InGaZnO4 (amorphous, low density, 5.24 g/cm³), O atom (neighbours Ga at 1.82 Å (which has 4 O), Ga at 1.91 Å (4 O), Ga at 1.92 Å (4 O); 1.84 Å from the defect) at an O vacancy (charge +2; the missing O was bonded to 1 In and 2 Ga; nearest metals Ga at 1.9 Å, Ga at 2.2 Å, In at 2.7 Å, Ga at 3.2 Å and Zn at 3.5 Å), convolved with a 1 eV broadening function, energies calibrated on the observed peak of ZnO
functional: r²SCAN with half a core hole
remark: not checked against measurements; a learned potential made the glass
absolute height of the 1st of 3 peaks in the oxygen K-edge absorption spectrum: 0.85 Mb
σ_peak (O K-edge, 2nd of 3 peaks): 1.14 Mb
photoabsorption cross-section σ at the 3rd of 3 O K-edge peaks: 0.78 Mb